Computed values

| Compound | Space group | Theory | Calculated lowest direct bandgap [eV] |
|---|---|---|---|
| IrLiCs2F6 | Fm-3m, No. 225 | HSE06 hybrid DFT | 4.41 |
| Au2HgTeS | P31, No. 144 | HSE06 hybrid DFT | 2.69 |
| BiSrF6 | C222, No. 21 | r2SCAN meta-GGA | 1.39 |
| La2LiNaO4 | I-4m2, No. 119 | HSE06 hybrid DFT | 4.46 |